According to MEAM (force field), the Mn-Fe-Co-Ni compound Mn₃Fe₃Co₂Ni₂ (P4mm, tetragonal) has a VRH shear modulus G of 58.87 GPa, an E_Hill of 158.8 GPa, an elastic constant C11 of 288.1 GPa, an elastic constant C12 of 88.84 GPa, an elastic constant C13 of 146.9 GPa and an elastic constant C33 of 228.6 GPa.
According to PBEsol, LaMoSbO6 (P312) has a VRH shear modulus G of 44.41 GPa, an E_Hill of 118.6 GPa, an elastic constant C11 of 213.9 GPa, an elastic constant C12 of 127.9 GPa and an elastic constant C13 of 80.70 GPa.
According to r²SCAN, La₃Ag₃Si₂Ge (P6̄2m, hexagonal) has a VRH shear modulus G of 37.30 GPa, an E_Hill of 95.72 GPa, an elastic constant C11 of 105.9 GPa, an elastic constant C12 of 45.71 GPa, an elastic constant C13 of 58.52 GPa and an elastic constant C33 of 134.2 GPa.
According to MACE-MPA-0 (machine-learned potential), the Rh-Co compound Rh₃Co₁₃ (Cmm2, orthorhombic) has a VRH shear modulus G of 91.92 GPa, an E_Hill of 240.0 GPa, a Poisson's ratio (Hill) of 0.306, a longitudinal wave velocity of the polycrystalline aggregate of 5.856 km s⁻¹, a vt (polycrystal) of 3.099 km s⁻¹ and a Debye temperature (elastic) of 454.9 K.